Calculated properties

## BO adspecies on the Si termination of CoSi2(111)
rev-vdW-DF2 results
remark: this method missed its lab check
formation energy E_f with respect to gaseous BH3, H2O and H2: -1.87 eV

## low-density amorphous InGaZnO4 (5.24 g/cm³) with one O atom replaced by F, mean over sites, Fermi level at the conduction band minimum, against ½F2 and ½O2
HSE06 (relaxed in HSE06) results
remark: a learned potential made the glass; not checked against measurements
E_f (q = +1): -0.60 eV

## interstitial oxygen close to the interface of amorphous Al2O3 with the (001) face of In2O3 in the bixbyite structure, 1.9 Å into the amorphous Al2O3 from interface 2, bonded to 2 Al + 1 In at charge +2, bonded to 4 Al at charge -2, Fermi level at the VBM of bixbyite In2O3, against O2 molecules
r²SCAN results
remark: one site in one model; the defect moves or rebonds away from this site; not checked against measurements
E_f (q = 0): 1.06 eV

## O vacancy in the vicinity of the a-InGaZnO4/a-HfO2 interface, 1.8 Å into the amorphous HfO2 from interface 2, at a site bonded to 3 Hf, Fermi level at the VBM of amorphous InGaZnO4, against O2 molecules
HISS results
remark: one site in one model; the defect moves or rebonds away from this site; not converged with the cell's size; a lower structure may be missing; not checked against measurements
E_f (q = +2): -4.72 eV